When NiSi in No. 59 (keeping the NiAl lattice) is calculated with PET-MAD-S 1.6 (machine-learned potential), the lowest optical phonon at the zone centre (negative if imaginary) is 61.21 cm⁻¹.
When AlCNbZr in No. 187 is calculated with SevenNet-0 (machine-learned potential), the lowest optical phonon at the zone centre (negative if imaginary) is 52.10 cm⁻¹.
We ran rev-vdW-DF2 on AsGaGeS in No. 156 and found that its lowest optical phonon at the zone centre (negative if imaginary) is 57.21 cm⁻¹.
We ran PBEsol+D3(BJ) on BeS in No. 164 and found that its lowest optical phonon at the zone centre (negative if imaginary) is 166.0 cm⁻¹.